First-principles data

Calculations on C6H6N4 (P21/c) with r2SCAN+rVV10 yield a mh* along b of 3.1 m_0, a valence-band hole effective mass at an angle of 4° to c of 4.5 m_0 and a hole effective mass at 4° from the a* axis of 36 m_0.

Calculations on GeNTe (C2/m, #12) with r2SCAN+rVV10 yield a me*[010] of 0.082 m_0, an a-axis electron effective mass of 0.083 m_0 and an effective electron mass along c* of 15 m_0.

With r2SCAN+U+rVV10, we obtain for FeHBr4 (Cc, #9) an electron effective mass at 14° from c* of 39 m_0 and a me*[010] of 47 m_0.

With r2SCAN meta-GGA, we obtain for α-Cr2Ti a 3d orbital population per Ti atom (occupied states) of 2.8, a normalized first moment of the occupied Ti 3d projected density of states about EF of -1.38 eV, a 3d orbital population per Cr atom (occupied states) of 5.2 and a normalized first moment of the occupied Cr 3d projected density of states about EF of -1.78 eV.

With r2SCAN meta-GGA, we obtain for ZnAu6Hf (C2/m, #12) an Au–Zn nearest-neighbor distance of 2.75 Å, a closest Au–Au contact distance of 2.84 Å and a Hf–Au nearest-neighbor distance of 2.85 Å.

With r2SCAN meta-GGA, we obtain for CsAc(SeO3)2 (C2/c) a V/N of 19.7 Å^3/atom.

With r2SCAN+rVV10, we obtain for Sn2SrAs2 (R-3m, #166) a maximum arsenic nuclear quadrupole resonance (NQR) frequency of 25.2 MHz.

Calculations on MgY3Sr3Te8 (R-3m, #166) with r2SCAN+rVV10 yield a L* (CIELAB colour) of 55, a CIE a* of 1, a CIELAB yellow-blue coordinate b* of -11 and a chroma in the CIE L*a*b* colour space of 11.

Calculations on Cd3Sc (P63/mmc, #194) with r2SCAN meta-GGA yield a mean imaginary part of the interband dielectric function from 800 to 2500 nm of 45.

Calculations on C14H16N6O4 (P21) with r2SCAN+rVV10 yield a mean Bader atomic volume of carbon of 8.5 Å3, a mean Bader atomic volume of hydrogen of 6.5 Å3, a mean Bader atomic volume of oxygen of 13.7 Å3 and a mean Bader atomic volume of nitrogen of 13.7 Å3.

With r2SCAN meta-GGA, we obtain for Al2Pd5Pu (I4/mmm, #139) a principal component of the electric field gradient at the aluminum site of -0.48 ×10²¹ V/m², an asymmetry parameter of the electric field gradient at Al of 0.01, a magnitude of CQ(Al) of 1.69 MHz and a maximum aluminum nuclear quadrupole resonance (NQR) frequency of 0.507 MHz.

With r2SCAN with spin–orbit coupling, we obtain for ZnLi2SiSe4 (I-4, #82) a ΔSO of 0.37 eV, a spin-orbit-induced spin splitting in the valence band of 0.00 meV, a spin-splitting coefficient αVB of 0.09 eV Å and an energy separation of the spin-split conduction bands of 0.00 meV.

Calculations on the 121Sb Mössbauer parameters of SbAsF8 (P21/m, #11) with r2SCAN+rVV10 yield an isomeric shift of Sb referred to InSb of 9.69 mm/s, a Mössbauer quadrupole coupling of antimony of -3.22 mm/s, a principal component of the electric field gradient at the antimony site of 7.34 ×10²¹ V/m² and an asymmetry parameter of the electric field gradient at Sb of 0.52.

With r2SCAN meta-GGA, we obtain for Ca2PoF2 (I4/mmm) a 6p orbital population per Po atom (occupied states) of 5.3, a polonium 6p band centre (filled states only, valence band top at zero) of -2.12 eV, a 2p orbital population per F atom (occupied states) of 5.8 and a fluorine 2p band centre (filled states only, valence band top at zero) of -6.99 eV.

Calculations on NiCuF4 (Pc, #7) with HSE06 hybrid DFT yield a largest sphere-integrated Ni moment magnitude of 1.76 Bohr magnetons and a largest sphere-integrated Cu moment magnitude of 0.82 Bohr magnetons.

Calculations on EuSeO3Br (Pnma, #62) with r2SCAN meta-GGA yield an a-axis electron effective mass of 48 m_0.

Calculations on YCaON (P4/mmm, #123) with r2SCAN shifted to the HSE06 gap yield a computed blueshift of the absorption onset from the bandgap of 0.01 eV, a direct absorption onset at α = 10 μm⁻¹ of 2.41 eV, a direct absorption coefficient at 589 nm of 5.2 per μm and a maximum theoretical PV efficiency for a 0.5-micrometer-thick absorber (direct absorption only) of 27.4 %.

Calculations on Al2MnCr (P4mm, #99) with r2SCAN meta-GGA yield a principal component of the electric field gradient at the chromium site of -1.15 ×10²¹ V/m², an asymmetry parameter of the electric field gradient at Cr of 0.00, a magnitude of CQ(Cr) of 4.17 MHz, a maximum chromium nuclear quadrupole resonance (NQR) frequency of 2.08 MHz, a principal component of the electric field gradient at the manganese site of 0.34 ×10²¹ V/m² and an asymmetry parameter of the electric field gradient at Mn of 0.00.

With r2SCAN+U, we obtain for CrMnTeO6 (C2/c, #15) a CBM effective mass of 1.90 m_0.

With r2SCAN+rVV10 shifted to the HSE06 gap, we obtain for C24H36N2O4S2 (P-1, #2) a long-wavelength refractive index of 1.68, a high-frequency dielectric constant of 2.82, a refractive index at 589 nm of 1.71, an optical birefringence (λ → ∞) of 0.182, a birefringence at 589 nm of 0.209 and a reciprocal dispersive power of 32.

Calculations on FrRbTe2 (Pnma) with r2SCAN+rVV10 yield a principal component of the electric field gradient at the tellurium site of 86.1 ×10²¹ V/m² and an asymmetry parameter of the electric field gradient at Te of 0.00.

Calculations on Rh4NiLa2P3 (P-4m2, #115) with r2SCAN meta-GGA yield a PDOS(EF) of lanthanum 5d orbitals per eV per atom of La of 0.45, a PDOS(EF) of lanthanum 4f orbitals per eV per atom of La of 0.070, a PDOS(EF) of nickel 3d orbitals per eV per atom of Ni of 1.48, a PDOS(EF) of rhodium 4d orbitals per eV per atom of Rh of 0.66 and a PDOS(EF) of phosphorus 3p orbitals per eV per atom of P of 0.27.

Calculations on TaVW2 (Fm-3m) with r2SCAN meta-GGA yield an imaginary part of the interband dielectric function at 3 eV of 19 and an imaginary part of the interband dielectric function at 5 eV of 25.

With r2SCAN meta-GGA, we obtain for ordered Zr0.5Ti0.5Rh3 (P63/mmc, #194) a plasma energy ħω_p of 4.57 eV, a vF,rms of 3.43 ×10⁵ m/s, an electrical resistivity times electron MFP of 8.82 ×10⁻¹⁶ Ω m², a minimum plasma frequency of 4.42 eV, a Drude plasma energy (maximum over directions) of 4.86 eV and a ρλ product along the best axis of 7.21 ×10⁻¹⁶ Ω m².